DFT results

crystal; case; functional; result
aqueous HPO4²⁻; "singlet, protonated at phosphoryl O; ligand, in any protonation state: phosphate"; ωB97M-V/SMD//B3LYP-D4 with no outer waters; "most negative IAO atomic charge among the donor atoms -1.22 e; most positive IAO partial charge among the hydrogen atoms 0.405 e"
C2H5NO2 in water; "singlet, protonated at O on N and amide N; ligand, in any protonation state: acetohydroxamate"; ωB97M-V/SMD//B3LYP-D4 with no outer waters; "most negative IAO atomic charge among the donor atoms -0.68 e; most positive IAO partial charge among the hydrogen atoms 0.414 e"
aqueous CH3O3S⁻ ion; "singlet; ligand, in any protonation state: methanesulfonate"; ωB97M-V/SMD//B3LYP-D4 with no outer waters; most negative IAO atomic charge among the donor atoms -1.08 e
C3H4O4 in water; "singlet, protonated at carboxyl O ×2; ligand, in any protonation state: malonate"; ωB97M-V/SMD//B3LYP-D4 with no outer waters; "most negative IAO atomic charge among the donor atoms -0.59 e; most positive IAO partial charge among the hydrogen atoms 0.434 e"